Gd$_4$AuBi$_3$ (space group No. 221)
functional: r2SCAN
mean atomic volume: 31.3 A^3/atom

BaNiBi$_3$ (space group No. 194)
functional: r2SCAN
net magnetic moment μ: 0.00 μB per atom

TlMnTe$_2$ (space group No. 194)
functional: r2SCAN
formation energy: -0.43 eV per atom

Y2OS2 (space group P21/c)
functional: PBE
calculated bandgap energy: 2.57 eV

Mn$_2$IrGe$_2$ (space group No. 51)
functional: a learned potential, on a structure that the potential relaxed and DFT didn't
mean atomic volume of the structure optimised with a machine-learned potential and not with DFT: 15.13 A^3/atom
MLIP formation energy (MLIP-relaxed structure, no DFT relaxation): -0.200 eV per atom
MLIP energy above competing phases (MLIP-relaxed structure, no DFT relaxation): 84 meV per atom

SrPd$_2$Hg (space group No. 194), non-spin-polarized
functional: r2SCAN
ρ: 8.95 g/cm³
cohesive energy: 3.17 eV per atom
D(E$_F$): 0.32 per eV per atom

lead iron tantalate (space group No. 123)
functional: r2SCAN+U
formation energy: -2.11 eV per atom

Mg$_2$FeRuO$_6$ (space group No. 146)
functional: r2SCAN+U
max. atomic moment: 3.92 μ_B
μ_0M_s: 0.22 T
ferromagnetic stabilization energy relative to the lowest competing magnetic order: -25 meV per magnetic atom

RbTlS (space group No. 194)
functional: r2SCAN
net magnetic moment μ: 0.00 μB per atom

TiSi$_5$O$_{12}$ (space group No. 82)
functional: r2SCAN
net magnetic moment μ: 0.00 μB per atom

lithium indium oxide (space group No. 227)
functional: r2SCAN
G: 48 GPa
Young modulus: 125 GPa

LiOsO$_2$F$_2$ (space group No. 109)
functional: r2SCAN
calculated min. direct gap: 0.31 eV

KFe$_4$Se$_4$ (space group No. 38), compare: mixture
functional: PBEsol against the same mixture
PBEsol energy relative to the mixture of competing phases: 48 meV per atom

NbMoF$_8$ (space group No. 65)
functional: r2SCAN+U
max. atomic moment: 1.59 μ_B
μ_0M_s: 0.00 T
ferromagnetic stabilization energy relative to the lowest competing magnetic order: -6 meV per magnetic atom

La$_6$Mn$_4$P$_4$O$_7$ (space group No. 8)
functional: r2SCAN
net magnetic moment μ: 0.00 μB per atom

MgOsSi (space group No. 62), (001) face
functional: r2SCAN
specific surface energy: 1.74 J m⁻²

LaScSb2 (space group R-3m)
functional: r2SCAN
formation energy: -1.30 eV per atom

CsAlTiS4 (space group I-4)
functional: r2SCANh
mean atomic volume: 29.8 A^3/atom

Be$_{11}$C$_4$N$_2$ (space group No. 115)
functional: r2SCAN+rVV10
compression modulus: 205 GPa

CoF3 (space group I41/a)
functional: r2SCAN+U
energy gain of the most stable altermagnetic configuration over the lowest non-altermagnetic one: 7.3 meV per magnetic atom

LiCrVTe3 (space group Cmc21)
functional: r2SCAN+rVV10
net magnetic moment μ: 0.00 μB per atom

MgBeF$_4$ (space group No. 63)
functional: PBE0
calculated bandgap energy: 10.32 eV

BiSeCl (space group Pnma)
functional: PBE
net magnetic moment μ: 0.00 μB per atom

titanium diboride (space group No. 141)
functional: r2SCAN
compression modulus: 267 GPa
observed: TiB2 (P6/mmm): bulk modulus 246 GPa (ceramic, average over several tests, plate impact tests)